{"compound": "Mo₃O₁₂W", "space_group": "No. 6", "system": "-1.2% biaxial strain in the (001) plane", "method": "rVV10", "lattice constant a [Å]": 3.860, "lattice constant b [Å]": 3.686, "density [g/cm³]": 5.369, "mean distance to the nearest neighbour [Å]": 1.782, "shortest distance from Mo to its first shell of neighbours [Å]": 1.688, "longest distance from Mo to its first shell of neighbours [Å]": 2.119}
{"compound": "B₂Fe₂NiPd", "space_group": "No. 42", "system": "on the lattice of Fe2CoNiB2", "method": "DFT-PBE", "magnetic moment [μB per atom]": 0.6}
{"compound": "AlBNP", "space_group": "P3m1", "method": "DFT (LDA)", "calculated band gap [eV]": 1.1}
{"compound": "ScAl3N4", "space_group": "P3m1", "method": "PBE0", "calculated band gap [eV]": 5.1}